Computed values

| Crystal | Symmetry | expt. | Method | Formation energy per atom [eV per atom] |
|---|---|---|---|---|
| monoclinic CuAuSe4 | P21/m, no. 11 | - | DFT-r2SCAN | -0.12 |
| rhombohedral La3O3(BO3) | R-3, no. 148 | - | DFT-r2SCAN | -3.31 |
| monoclinic LaNiAc2O6 | P2/m, no. 10 | - | DFT-r2SCAN | -2.97 |
| tetragonal HfO2 | P42/m, no. 84 | HfO2 (phase not stated): formation enthalpy -1094 kJ/mol | DFT-r2SCAN | -3.60 |
| NiHf2Te4 | Cm | - | r2SCAN+rVV10 | -0.85 |
| triclinic TlLu2SCl5 | P-1, no. 2 | - | DFT-PBE | -1.97 |
| trigonal Y2AsI2 | P-3m1, no. 164 | - | r2SCAN+rVV10 | -1.73 |
| trigonal Li3YP2 | P-3m1, no. 164 | - | DFT-r2SCAN | -1.16 |
| monoclinic TcBr3 | C2/c, no. 15 | - | r2SCAN+rVV10 | -0.50 |
| orthorhombic SrCaSbH | Cmcm, no. 63 | - | DFT-HSE06 | -1.03 |
| tetragonal Pd8Au | I4/mmm, no. 139 | - | DFT-r2SCAN | -0.02 |
| orthorhombic BaPd4CuPb3 | Cmcm, no. 63 | - | DFT-r2SCAN | -0.36 |
| hexagonal ZnIn2P2 | P-6m2, no. 187 | - | r2SCAN+rVV10 | -0.14 |
| tetragonal Ni9O10 | P4/m, no. 83 | - | r2SCAN+U | -1.10 |
| orthorhombic Y2NiPt | Pmc21, no. 26 | - | DFT-r2SCAN | -0.87 |
| cubic Tl2MnF6 | Fm-3m, no. 225 | - | r2SCAN+U | -2.40 |
| orthorhombic AgHgSI | P212121, no. 19 | - | r2SCAN+rVV10 | -0.25 |
| trigonal BaB2O3F2 | P321, no. 150 | - | DFT-PBE | -2.90 |
| orthorhombic TaCoB4 | Cmmm, no. 65 | - | DFT-PBE | -0.38 |
| orthorhombic NaInI4 | F222, no. 22 | - | DFT-PBE | -0.77 |
| tetragonal Zr3Pt | I-42m, no. 121 | - | DFT-r2SCAN | -0.63 |
| monoclinic CsLiCd3O4 | C2/m, no. 12 | - | DFT-r2SCAN | -1.34 |
| rhombohedral Cu3CrF12 | R-3, no. 148 | - | r2SCAN+U | -2.01 |
| matlockite-type BaClF | - | - | DFT-r2SCAN | -3.64 |
| Lu2HfO5 | P-1 | - | DFT-r2SCAN | -3.82 |
| orthorhombic VBr5 | Pmmn, no. 59 | - | r2SCAN+D4 | -0.74 |
| Sr2AlUO6 | P21/c | - | DFT-r2SCAN | -3.42 |
| Pb2VTcO6 | P4/nbm | - | r2SCAN+U | -1.80 |
| rhombohedral NiFe2TiO6 | R3, no. 146 | - | DFT-HSE06 | -2.11 |
| rhombohedral NaCu3Te2 | R-3m, no. 166 | - | HSE06+D3 | -0.36 |
| orthorhombic BaCo2O4 | Pmmn, no. 59 | - | r2SCAN+U | -1.77 |
| Co2SeI2 | I-4m2 | - | r2SCAN+rVV10 | -0.25 |